Task: estimate the evGW0@PBEsol result for SbSe11Cl6 (Cm) (far pair) (remark: doubtful: the cells may differ in a second way, such as a distortion that only some of them made, so their differences needn't come from the stated change).
Answer: theoretical largest gap near E_F 0.881 eV and theoretical occupied-unoccupied gap 0.881 eV

Q: What does r²SCAN give for Cd substituting for Ga in Al4GaP2As3 (R3m, #160) (substitution level 1/4) (remark: doubtful: the moment doesn't fit the electron count, so bands are partly filled on this k-mesh)?
A: The theoretical largest gap near E_F is 1.120 eV and the theoretical occupied-unoccupied gap is 0.000 eV.

Q: What does r²SCAN give for Ti substituting for P in Mg3Pb3P2TeO14 (P321) (1 in 4)?
A: The theoretical largest gap near E_F is 3.506 eV and the theoretical occupied-unoccupied gap is 0.407 eV.
As measured, undoped Mg3Pb3P2TeO14 (trigonal, P321) has a band gap of 4.96 eV.

Q: What does LAK give for neutral Pb on the Sn site (next to 6 Se) in Sn2Pb3Se4Te (Cm, #8) (periodic cell with 30 atoms)?
A: The theoretical largest gap near E_F is 0.761 eV and the theoretical occupied-unoccupied gap is 0.761 eV.

Q: What does DSH give for ZnN6 (zinc nitride) (C2, #5)?
A: The theoretical largest gap near E_F is 7.386 eV and the theoretical occupied-unoccupied gap is 7.386 eV.

Task: estimate the HSE06 result for In substituting for Zn (site 4 of 5) in Zn5Mg3S5Se3 (Pm, #6) (substitution level 1/10).
Answer: theoretical largest gap near E_F 2.073 eV and theoretical occupied-unoccupied gap 0.000 eV

Q: What does PBEsol give for P substituting for S (site 2 of 2) in Ag2Rb2GeS4 (C2/c, #15) (substitution level 1/16)?
A: The theoretical largest gap near E_F is 1.295 eV and the theoretical occupied-unoccupied gap is 0.309 eV.

Task: estimate the HSE06 result for a neutral Ca interstitial in Ca6Sn2NF (Fm-3m) (30-atom cell) (remark: doubtful: the moment doesn't fit the electron count, so bands are partly filled on this k-mesh).
Answer: theoretical largest gap near E_F 0.390 eV, theoretical occupied-unoccupied gap 0.000 eV, total spin magnetic moment of the cell 1 Bohr magnetons and largest single-site spin moment (m_max) 0.110 Bohr magnetons